1. ordered Mg2Si0.5Ge0.5 (space group P4/mmm): HSE06 calculated electronic band gap 0.43 eV
2. AcHO2 (space group P21), (100) facet, film thickness 4.2 Å: r²SCAN specific surface energy 0.55 J/m^2
3. ordered LiNbSe1.5S0.5 (space group P3m1), tungsten substituting for niobium (next to 3 S and 3 Se), 1 out of 8: r²SCAN calculated width of the largest electronic gap close to E_F 0.598 eV, calculated E_gap (HOMO-LUMO) 0.000 eV
4. Ta4MoS3Se7 (space group Cm), antimony substituting for sulfur (site 1 of 3), 1 out of 9: vdW-DF-cx density of electronic states g(E) within roughly 0.4 eV on either side of the Fermi level 0.550 states/eV per atom
5. ordered Zr0.5Ti0.5N (space group P4mm): r²SCAN density of electronic states g(E) within roughly 0.4 eV on either side of the Fermi level 0.393 states/eV per atom
6. Pt5Au4 intermetallic (space group I4/mmm): EAM (force field) cell volume per atom 17.0 Å³ per atom
7. Ni4AuZn3 intermetallic (space group Pmma), neutral nickel-on-zinc antisite defect (site 3 of 3), 32-atom supercell: r²SCAN density of electronic states g(E) within roughly 0.4 eV on either side of the Fermi level 0.732 states/eV per atom
8. HfTa4Nb5 intermetallic (space group P4/mmm): PET-OMat-S (machine-learned potential) cell volume per atom 18.6 Å³ per atom
9. HfFeNi4 intermetallic (space group R3m): rVV10 (remark: doubtful: it includes the strain energy of another functional's geometry) mixing energy relative to HfFe5 and HfNi5 in the F-43m structure 25.54 meV per atom
10. Ti4Nb4Ir (space group I4/mmm), (100) surface, 9.6 Å film: LDA (remark: doubtful: it includes the strain energy of another functional's geometry) specific surface energy 2.39 J/m^2
11. LaZnAl intermetallic (space group Pnma), (100) facet, film thickness 11.5 Å: HISS (remark: doubtful: it includes the strain energy of another functional's geometry) specific surface energy 1.33 J/m^2
12. Ag9In2Ga intermetallic (space group P4/mmm), neutral silver-site vacancy (site 4 of 4), 24-atom cell, chemical potentials of the pure elements: PET-OMat-S (machine-learned potential) energy of formation 0.42 eV
13. MgLa2Au3Ga4 intermetallic (space group P-4m2), neutral gallium-site vacancy (site 2 of 3), 30-atom supercell: HSE06 density of electronic states g(E) within roughly 0.4 eV on either side of the Fermi level 0.440 states/eV per atom
14. BaCu intermetallic (space group R-3m), strontium substituting for barium, 1 out of 14: r²SCAN substitution energy E_sub -0.06 eV
15. vanadium gallium oxide (VGaO3) (space group Cmcm), (010) facet, film thickness 6.0 Å: GGA-PBEsol (remark: not the ground state) specific surface energy 0.66 J/m^2
16. Zr2Ni3CuGa2 intermetallic (space group P3m1): GGA-PBEsol bulk elastic modulus 161 GPa